Computed values

the gas-phase reaction SiH3(StBu) → SiH2 + tBuSH was studied in PBE0-D3(BJ) (remark: not checked against measurements), where its heat of reaction at 298 K (ΔH, negative if exothermic) equals 289.7 kJ/mol and its ΔS(298 K, 1 bar) for the reaction equals 156 J/(mol K).

an intermediate of the gas-phase ligand exchange Cu(iPr-amd) + AlH3 → CuH + AlH2(iPr-amd) (singlet, with both the old and the new bonds; iPr-amd: N,N'-diisopropylacetamidinate) was studied in ωB97X-D3(BJ), where its Al–N separation for the bond created by the reaction equals 1.96 Å and its Mayer bond order of the Al–N bond formed in the reaction equals 0.68.